First-principles data

- PdSi (Pnma), rearranged defect that replaces one Si with C: r2SCAN distance of the C defect from the nearest ideal Pd lattice position 1.10 Å